{"formula": "niobium gallium telluride (Nb4GaTe8)", "sg": "No. 216", "xc": "MACE-MPA-0 (machine-learned potential)", "remark": "without LO-TO splitting", "highest-frequency Γ mode without LO–TO splitting [1/cm]": 204}
{"formula": "intermetallic Nb2WAl", "sg": "No. 123", "xc": "PET-MAD-S 1.6 (machine-learned potential)", "remark": "without LO-TO splitting", "highest-frequency Γ mode without LO–TO splitting [1/cm]": 291}